Simulation summary

gaseous Si(SiH3)Cl3, name: trichloro(silyl)silane by ωB97M-V without VV10//ωB97X-D3(BJ) → electric dipole moment 1.54 D
N on O's site in amorphous Ga-Zn oxide (Ga:Zn = 2:1), at an O site originally bonded to Ga at 1.84 Å, Ga at 1.88 Å, Zn at 1.96 Å by HSE06 (remark: a learned potential made the glass; not checked against measurements, and a related check on crystals missed; a single hole may be bound too weakly; one site in one model) → donor level (+/0) below Ec 1.53 eV, acceptor level (0/−) below Ec 1.74 eV, donor level (+/0) above Ev 1.36 eV, acceptor level (0/−) above Ev 1.15 eV
bixbyite dysprosium oxide, sulfur incorporated on the oxygen sublattice by DD-RSH-CAM (remark: a further charge may be stable; a charge may not be stable) → lowest stable charge state q -2 e
germanium (Ge), hydrogen on a lattice site, defect charge -3, off-center H resembling an interstitial next to a vacancy, scattering by free carriers excluded, 1e20 defects per cm³ by PBEsol (partly with r2SCAN force constants) + T-matrix and Boltzmann transport (remark: the same calculation in r2SCAN missed its lab check on dopants that give free carriers; rough, as its electronic state depends on the k-points; the host's gap nearly or wholly closes in this functional; rough, as an atom is too loosely held to be harmonic; sensitive to a small gap between the defect's levels) → average phonon-defect scattering rate at 0.5 THz due to force-constant changes only 230 ns⁻¹, average phonon-defect scattering rate at 1 THz due to force-constant changes only 16 ns⁻¹, average phonon-defect scattering rate at 1.5 THz due to force-constant changes only 160 ns⁻¹, average phonon-defect scattering rate at 2 THz due to force-constant changes only 98 ns⁻¹, average phonon-defect scattering rate at 3 THz due to force-constant changes only 81 ns⁻¹, average phonon-defect scattering rate at 4 THz due to force-constant changes only 140 ns⁻¹
unimolecular decomposition TeH(CF3)⁻ → CF3 + TeH⁻ in vacuum by ωB97M-V//ωB97X-D3(BJ) (remark: not checked against measurements) → D(0 K) 0.86 eV
TiN(100) (clean surface), surface Ti atom (bonded to 5 N, and to 2 C of the adsorbate; 0.1 Å below the adsorbate-free surface's top heavy atom) beside intact adsorbed thiophene, coverage = 0.86/nm2 by RPBE ΔSCF on r2SCAN+rVV10 geometries (remark: its lab check passed, but had no case like this; its calibration, in a metal, may not carry over) → Ti 2p3/2 BE (vs. EF, one-point calibration to experiment) 454.87 eV
polar orthorhombic (Pca21) Hf0.5Zr0.5O2 with Ca on 3.12% of the cation sites and compensating vacancies on 1.56% of the O sites, (111) film at -3% biaxial strain, one quasi-random Zr16Hf15CaO63 cell, uniform polarization reversal with the polar and spacer layers swapping roles by r2SCAN+rVV10 (remark: not checked against measurements) → polarization switching barrier 35.0 meV per formula unit, energy of the switched state relative to the initial state, with the dopant sites unchanged 31.6 meV per formula unit, ferroelectric polarization Ps along c, half of the total reversal 2P_s 51.3 μC/cm2, out-of-plane component of the spontaneous polarization (Ps) 31.0 μC/cm2
polar orthorhombic (Pca21) Hf0.5Zr0.5O2, (001) film at -1% biaxial strain, one quasi-random Hf16Zr16O64 cell, uniform polarization reversal with oxygen crossing the cation planes, through Pbcm by r2SCAN+rVV10 (remark: not checked against measurements) → polarization switching barrier 148.4 meV per formula unit, ferroelectric polarization Ps along c, half of the total reversal 2P_s 66.4 μC/cm2
the gas-phase dissociative electron attachment e⁻ + SnHI2 → SnHI + I⁻ by B2GP-PLYP-D3(BJ)//ωB97X-D3(BJ) (remark: not checked against measurements) → thermodynamic threshold (T = 0 K) -1.53 eV
10-cation-layer free-standing (110) slab of NaCl-type MgO (Fm-3m), biaxially strained by -2%, no adsorbates by r2SCAN+rVV10 (remark: not checked against measurements) → interlayer separation Δz between cation planes 1 and 2 (plane 1 at the surface, two-face average) 1.316 angstrom, interlayer separation Δz between cation planes 2 and 3 (plane 1 at the surface, two-face average) 1.575 angstrom, interlayer separation Δz between cation planes 3 and 4 (plane 1 at the surface, two-face average) 1.464 angstrom, interlayer separation Δz between cation planes 4 and 5 (plane 1 at the surface, two-face average) 1.506 angstrom, interlayer separation Δz between cation planes 5 and 6 (plane 1 at the surface, two-face average) 1.485 angstrom
bare Mo(110), reaction MoO2Cl2 → MoO2Cl* + Cl* at a full inhibitor layer of butylphosphonic acid (bound by BuPO3H2 → PC4H10O3* + ½ H2; 5.9 per nm²), 1.54 nm² cell by rev-vdW-DF2//r2SCAN+rVV10 (remark: not checked against measurements; from a constrained structure, not a true saddle; its electronic state is in doubt; the adsorbed precursor is ionized, so this holds only at about one per cell; the inhibitors move aside, over an unknown barrier) → reaction barrier from the adsorbed state 5.88 eV
one H substituting for O in amorphous In-Ga-Zn oxide (In:Ga:Zn = 1:1:4), Fermi level at Ec, μ referenced to ½E[O2] and ½E[H2] by HSE06 (relaxed in HSE06) (remark: a learned potential made the glass; not checked against measurements; some of its traps are shallow in r2SCAN, and may ionise in a larger cell) → site-to-site variation (standard deviation) of ΔHf for the defect with charge -1 0.46 eV
a 3-atom W cluster on bare monoclinic HfO2(-111), unreacted with the surface by PBEsol (remark: the same calculation in r2SCAN+rVV10 missed its lab check; rests on an intact structure that is metastable against reacting with the surface; the flat form isn't level) → energy of the heaped or upright form less the flat-lying form 0.28 eV
gas-phase dissociative attachment (e + RhF2(NH2) → NH2 + RhF2⁻) by B2GP-PLYP-D3(BJ)//ωB97X-D3(BJ) (remark: not checked against measurements; a ground state's spin is unsure) → thermodynamic threshold (T = 0 K) -0.79 eV
Si at the fcc Ir Σ5 (310)[001] symmetric tilt GB, 0.94 nm² per solute atom by RPBE (remark: only its sign in r2SCAN was checked against measurements) → Rice-Wang change in work of separation per solute atom, solute at its most stable site on either fracture surface (negative if embrittling) -0.98 eV
monoclinic (P21/c) HfO2 with Sr on 3.12% of the cation sites and compensating vacancies on 1.56% of the O sites, clamped to the polar phase's (001) plane at -3% biaxial strain, in its own lowest orientation, one quasi-random Hf31SrO63 cell by r2SCAN+rVV10 → Q_Bader(Sr), mean 1.58 e, Q_Bader(Hf), mean 2.71 e, Q_Bader(O), mean -1.36 e
the transition state in the aqueous cleavage of the Sn-O bond of Sn(OH)3-OSn(OH)3 (a cluster model of SnO2) by acid hydrolysis with H3O⁺, 3 further explicit waters, etchant at 1 mol/L, hydrolysis; at this point: Sn-O breaks by B3LYP-D4/C-PCM → Sn-O bond distance (bond to the leaving group) 3.183 angstrom, modulus of the imaginary frequency ωi 54 1/cm
missing O atom with 2 F atoms added, near the boundary of amorphous HfO2 on amorphous InGaZnO4, within non-crystalline HfO2, 0.0 Å from interface no. 1 by HISS (remark: one site in one model; includes a wider rearrangement of the stack; a lower structure may be missing; not checked against measurements) → passivation energy with respect to molecular F2 for EF at midgap of amorphous InGaZnO4 (exothermic < 0) -4.56 eV, E_pass for passivation with 2 HF molecules and H2 evolution, negative if exothermic, EF = midgap of amorphous InGaZnO4 1.52 eV
Al(CH3O)(CH3)(ads) → Al(CH3O)(ads) + CH3(ads) on Al3Ta(110) with Al termination by optB88-vdW//rev-vdW-DF2 (remark: this method puts whole depositions too far uphill) → ΔrE for separately adsorbed species 0.89 eV
Ti substitutional at the Se site of freestanding single-layer 2H-MoSe2 by rev-vdW-DF2 (remark: not checked against measurements) → formation energy when neutral (from hcp Ti and solid Se) 2.47 eV
amorphous In-Ga-Zn-O (In:Ga:Zn = 2:1:3), O atom (bonded to 2 In and 1 Ga at 1.82 to 2.17 Å), pristine, quenched model 2 by HSE06 on r2SCAN geometries (remark: such values missed their lab check; a learned potential made the glass) → NQCC C_Q for ¹⁷O 4.94 MHz
polar Pca2₁ phase of ZrO2 with 3.12 cat.% Be and compensating vacancies on 1.56% of O sites, (001) film, εxx = εyy = -2%, single SQS cell (Zr31BeO63) by LDA (remark: not checked against measurements) → ⟨ε^S⟩, static relative permittivity 24.0, out-of-plane static relative permittivity of the film, strain-clamped 27.5, mean electronic dielectric constant 5.41, static relative permittivity εr along the long axis a at constant strain 19.9, static dielectric constant along b at fixed strain 24.5, static dielectric constant along the polar c axis at fixed strain 27.5
N–Ta pair (neutral atoms, isolated), lowest state found, referenced to the free atoms by scalar-relativistic MP2 (remark: not checked against measurements; less sure, as one determinant describes the pair poorly) → potential energy of interaction with the atoms 0.7 Å apart 233.6 eV
amorphous In-Ga-Zn-O (In:Ga:Zn = 5:1:3), H atom (neighbours In at 1.84 Å (which has 4 O), In at 1.89 Å (5 O); nearest O at 2.56 and 2.75 Å) at an O vacancy holding one H (charge -1; as H on metal; the missing O was bonded to 2 In, 1 Ga and 1 Zn; nearest metals In at 1.8 Å, In at 1.9 Å, In at 2.7 Å, In at 3.3 Å and Ga at 3.6 Å) by HSE06 on r2SCAN geometries (remark: such values missed their lab check, which had only other elements; a learned potential made the glass; it may ionize in a larger cell; metals trap two of the electrons, and in HSE06 such forms are almost never as stable as charge +1) → ²H quadrupolar coupling constant (C_Q) 0.079 MHz, quadrupolar asymmetry parameter ηQ 0.09